DFT results

Ge(100)-(2×1) with every dimer capped by one OH and one H, the OH groups aligned on one side of the row, surface Ge atom (bonded to 3 Ge, and to O of the adsorbate; 1.6 Å below the adsorbate-free surface's top heavy atom) beside reacted hexafluoroacetylacetone (enol) (turned into C5H3F6O3 (with OH from the slab, on Ge)), coverage 0.78 per nm²; PBEsol ΔSCF on r2SCAN+rVV10 geometries (remark: its lab check passed, but had no case like this; a 3p hole stands in for the 3d one; other products may be lower); Ge 3d5/2 binding energy (referenced to the vacuum level of the adsorbate-free surface, calibrated to one measured line): 34.47 eV; ΔEB(Ge 3d5/2) relative to the substrate line: 0.60 eV